hexagonal tungsten carbide in No. 187, La impurity, element-rich limits at μ_i = μ_i(pure element) or where a vacancy formation energy reaches zero, other compounds neglected; RPBE on r²SCAN geometries (remark: the same calculation in r2SCAN missed its lab check; may not be converged with the cell's size; this route is in doubt); equilibrium activation energy of diffusion by W vacancies, from its most stable site (W-rich) 8.48 eV; equilibrium activation energy of diffusion by W vacancies, from its most stable site (C-rich) 8.08 eV
vapor-phase conversion of Mo(CH2CHCHCH2)2 into MoH(CH2CHCHCH2)2(CH3) via CH4 oxidative addition; ωB97M-V//ωB97X-D3(BJ) (remark: this method missed its lab check on transition metals' reaction enthalpies); reaction enthalpy at 298 K -15.6 kJ/mol; Gibbs energy of reaction at 100 °C and 1 bar 47.6 kJ/mol; Gibbs energy of reaction at 200 °C and 1 bar 64.1 kJ/mol; Gibbs energy of reaction at 300 °C and 1 bar 80.4 kJ/mol; Gibbs energy of reaction at 400 °C and 1 bar 96.5 kJ/mol
TiSi2(131) surface step CH3CH2CH2C(ad) → CH3CH2CHC(ad) + H(ad) (Strukturbericht C54, Si/Ti-terminated, cell edges a < b < c); harmonic transition-state theory on RPBE//rev-vdW-DF2; log10 of the forward rate constant in s⁻¹ (200 °C) 9.2; log10 of the forward rate constant in s⁻¹ (300 °C) 10.0; log10 of the forward rate constant in s⁻¹ (400 °C) 10.6; log10 of the backward rate constant in s⁻¹ (300 °C, per site at unit coverages) 10.6
adsorbed Ru(CO)4 on the aluminum-terminated (100) surface of RuAl already bearing 1.9 CH3CH(CH2)CH3 per square nanometer, slab area 1.07 × 10⁻¹⁴ cm² per cell; RPBE//rev-vdW-DF2 (remark: the same calculation in rev-vdW-DF2 missed its lab check on clean surfaces; an adsorbed state may be short-lived; it may split as it lands); adsorption energy (negative if bound) -1.13 eV; change in adsorption energy from the clean surface (positive if weaker) 0.84 eV
hydrogenated amorphous silicon, with 10% H (modelled as H12Si108), reaction Si-H + HCl → Si-Cl + H2 of one molecule with one Si-H bond, at one 1.49 Å bond picked as typical, with the attacked Si bonded to 2 H and 2 Si, and the leaving H to 1 Si; PBE0-D3(BJ) on r²SCAN+rVV10 geometries (remark: not checked against measurements; a learned potential made the glass; some cells of the glass have a lower form); energy of the molecule beside the bond before it reacts (relative to the free gas and the empty glass) 1.31 eV
m-hafnium dioxide, vacancy–tungsten defect pair (Va_Hf–W_Hf), M_tot = 1 μ_B at q = -1, M_tot = 0 μ_B at q = -2; HSE06 (remark: one charge is never the lowest (negative U); from an extrapolated curve; such values missed their lab check); relaxation energy (charge -1, from the geometry of charge -2) 1.44 eV; Huang Rhys factor (charge -1, from the geometry of charge -2) 43
Al2O3 film on the Ga-terminated GaSb(001) substrate, O atom (bonded to 2 Al at 1.73 to 1.80 Å and 1 Ga at 2.15 Å; 0.3 Å into the amorphous Al2O3 from the interface) in a stack; HSE06 ΔSCF (remark: atoms' shifts narrowly missed their lab check; one small model of the interface); core-level O 1s binding-energy shift (relative to the mean line inside the amorphous Al2O3) -0.86 eV
reaction of adsorbed Cp with adsorbed atomic O to form adsorbed cyclo[CCHCHCHCH] and adsorbed OH on Rh(100); rev-vdW-DF2 (remark: this method missed its lab check); activation barrier from the separately adsorbed reactants 1.25 eV
cubic nickel disilicide in No. 225, F_i diffusion, P_F2 = 1 bar, hypothetical dilute solution with compound formation suppressed; r²SCAN+rVV10 + harmonic transition-state theory on rescaled r²SCAN geometries and vibrations (remark: not checked against measurements; beyond the dilute limit, so only a formal value); log10 of the permeability in atoms/(m s) (100 °C) 10.3; log10 of the permeability in atoms/(m s) (400 °C) 14.0
cleavage of chlorine from surface-bound AlH2Cl, with AlH2 and Cl both staying adsorbed, on Ni2Al3(10-11) terminated by aluminum; optB88-vdW//rev-vdW-DF2 (remark: the same calculation in rev-vdW-DF2 missed its lab check); activation barrier from the adsorbed reactant 0.26 eV; energy of the transition state relative to the gas-phase reactant -2.10 eV
a Ga vacancy with added 3 H near the interface of Al2SiO5 on GaN(0001), 3.5 Å into the GaN from interface 1, the Ga face, (0001), of GaN against Al2SiO5; HISS (remark: one site in one model; not checked against measurements); binding energy (positive if bound) relative to 3 free H atoms (charge 0 before and after) 14.42 eV; binding energy (positive if bound) relative to 3 free H atoms (Fermi level at the CBM of GaN) 9.52 eV
reaction Al(N(CH3)2)* + H* → Al* + HN(CH3)2* on Al-terminated D023-ZrAl3(110); optB88-vdW//rev-vdW-DF2 (remark: the same calculation in rev-vdW-DF2 missed its lab check; the saddle is only one stage's, and another may be higher; DFT didn't follow the whole path); activation barrier from the separately adsorbed reactants 1.71 eV